[r2SCAN] YScNb2O8 (P2): atomic volume = 12.0 Å^3/atom
[PBEsol] YLu₃O₃S₃ (Pm): atomic volume = 17.8 Å^3/atom
[PBE] MgCd₂Zn₃O₆ (Pm): atomic volume = 11.7 Å^3/atom
[MACE-MPA-0 (machine-learned potential)] ordered Hf₀.₅Zr₀.₅O₂ (Cmmm): atomic volume = 13.0 Å^3/atom